Within HSE06 on r2SCAN geometries, an O atom (bonded to 1 In and 2 Ga; 2.78 Å from the defect) at an O vacancy holding two H (charge 0; as two H on metals; the missing O was bonded to 1 In, 1 Ga and 1 Zn; nearest metals Ga at 1.8 Å, Zn at 1.9 Å, In at 2.2 Å, Ga at 3.2 Å and Ga at 3.5 Å) in amorphous multicomponent oxide with In, Ga and Zn cations in a mole ratio of 3:2:1 (remark: such values missed their lab check; a learned potential made the glass) is found to have an electric quadrupole coupling constant C_Q of the O-17 nucleus of 6.13 MHz. Hafnium-site indium in orthorhombic HfO₂ [No. 29] (total magnetic moment 1 μB for q = -2 and 0 μB for q = -3) was studied in HISS (remark: one charge is never the lowest (negative U); the same atoms are lower as another defect; such values missed their lab check), where its lattice relaxation energy in charge state -2, starting from the relaxed structure of charge state -3 equals 1.61 eV, its Huang–Rhys factor S for relaxation in charge state -2 from the geometry of charge state -3 equals 76, its effective phonon energy ħΩ in charge state -2, along the -2/-3 configuration coordinate equals 18 meV, its lattice relaxation energy in charge state -3, starting from the relaxed structure of charge state -2 equals 1.50 eV, its Huang–Rhys factor S for relaxation in charge state -3 from the geometry of charge state -2 equals 55 and its effective phonon energy ħΩ in charge state -3, along the -2/-3 configuration coordinate equals 24 meV.